We ran r2SCAN on HSE06 geometries on the Nb_Hf-Ba_Hf complex in monoclinic hafnium(IV) oxide (space group No. 14) (charge -2, spin 1/2, about C1 symmetry, nucleus: Nb with 7 O at 1.92 to 2.38 Å, part of the defect and with the most spin) (remark: not checked against measurements) and found that its quadrupole coupling eQVzz/h of ⁹³Nb is -96.1 MHz.
When the v_O-Nb_Zr complex in baddeleyite (zirconium(IV) oxide) (charge -2, spin 1/2, on the O site with 4 Zr at a mean 2.21 Å, about C1 symmetry, nucleus: Nb with 6 O at 2.07 to 2.36 Å, part of the defect and with the most spin) is calculated with r2SCAN on HSE06 geometries (remark: not checked against measurements), the quadrupole coupling eQVzz/h of ⁹³Nb is -14.4 MHz.